DFT results

crystal  case  theory  remark  result
wurtzite AlN with Mg on 25% of the cation sites and V on 12.5% of the cation sites  stress-free, one quasi-random Al30Mg12V6N48 cell  PBEsol  not checked against measurements  lattice constant a 3.188 Å; lattice constant c 5.025 Å
bare NiO(100)  reaction Ni* + BBr3(g) → [1 B in Ni's place, with 1 Br adsorbed]* + NiBr2(g) at a top Ni atom (originally bonded to 5 O), 1.38 nm² cell  RPBE//r2SCAN+rVV10  not checked against measurements  reaction energy of the conversion -1.21 eV
an adlayer of CO on Al/Co-terminated CoAl(110)  0.91 nm² cell  optB88-vdW//rev-vdW-DF2  not checked against measurements  mean adsorption energy per adsorbate (negative if bound) (1.1 per nm²) -2.23 eV; mean adsorption energy per adsorbate (negative if bound) (6.6 per nm²) -2.16 eV; mean adsorption energy per adsorbate (negative if bound) (8.8 per nm²) -2.04 eV; mean adsorption energy per adsorbate (negative if bound) (9.9 per nm²) -1.85 eV; mean adsorption energy per adsorbate (negative if bound) (11.0 per nm²) -1.69 eV; mean adsorption energy per adsorbate (negative if bound) (13.2 per nm²) -1.44 eV
low-density a-InGaZnO$_4$ model with ρ = 5.24 g·cm⁻³  O atom (bonded to 1 In and 2 Ga; 2.43 Å from the defect) at an O vacancy holding one H (charge -1; as H on metal; the missing O was bonded to 2 In, 1 Ga and 1 Zn; nearest metals Zn at 1.8 Å, Ga at 1.9 Å, In at 2.0 Å, In at 2.6 Å and In at 3.8 Å)  LAK on r2SCAN geometries  such values missed their lab check; a learned potential made the glass; it may ionize in a larger cell; metals trap two of the electrons, and in HSE06 such forms are almost never as stable as charge +1  quadrupole coupling C_Q of ¹⁷O 4.10 MHz
In-Ga-Zn oxide (amorphous, 5:1:6 metal atomic ratio)  In atom (neighbours O at 2.04, 2.06, 2.06 and 2.06 Å; nearest metal Zn at 3.08 Å; 2.31 Å from the defect) at an O vacancy (charge +2; the missing O was bonded to 2 In and 2 Zn; nearest metals In at 2.2 Å, Zn at 2.2 Å, Zn at 2.2 Å, In at 2.3 Å and Zn at 3.6 Å)  HSE06 ΔSCF on r2SCAN geometries  not checked against measurements; a learned potential made the glass; includes a lasting rearrangement of the glass; without the cell's charged background, about 0.2 eV higher per unit of positive charge  core-level In 3d binding-energy shift (relative to its element's mean in the defect-free film) 0.07 eV
Y-doped monoclinic Hf$_{0.5}$Zr$_{0.5}$O$_2$ (P21/c) with 6.25% of cation sites doped, charge-compensating O vacancies on 1.56% of O sites and uncompensated O vacancies on a further 3.12%  zero stress, one Hf$_{15}$Zr$_{15}$Y$_2$O$_{61}$ special quasirandom structure (SQS)  HSE06 on r2SCAN+rVV10 geometries  not checked against measurements; an electronic state is unsure  highest filled level relative to the polar Pca21 phase's (aligned at the anions) 0.59 eV; lowest empty level relative to the polar Pca21 phase's (aligned at the anions) 0.05 eV
reaction CoCp(CO)2* + H* → Co(CO)2* + CpH* on Si-terminated CoSi2(111)  -  rev-vdW-DF2  this method missed its lab check; DFT didn't follow the whole path  activation barrier from the separately adsorbed reactants 1.37 eV
aqueous Ge-O scission with H$_2$O$_2$ as the etching species (no O-O cleavage, GeCl$_3$-OGeH$_3$ cluster for GeO$_2$)  associative attack at 1 molar etchant, with 3 more water molecules included explicitly  LC-ωPBE-D3(BJ)/SMD//B3LYP-D4  this method missed its lab check  Gibbs energy of the third intermediate relative to the separated reactants (adduct, 25 °C) 41.0 kJ/mol; Gibbs energy of the fourth transition state relative to the separated reactants (Ge-O forms, 25 °C) 50.4 kJ/mol; Gibbs energy of the fourth intermediate relative to the separated reactants (adduct, 25 °C) 43.7 kJ/mol; Gibbs energy of the fifth intermediate relative to the separated reactants (adduct, 25 °C) 62.2 kJ/mol; Gibbs energy of the sixth intermediate relative to the separated reactants (adduct, 25 °C) 41.2 kJ/mol; Gibbs energy of the seventh transition state relative to the separated reactants (Ge-O breaks, 25 °C) 66.5 kJ/mol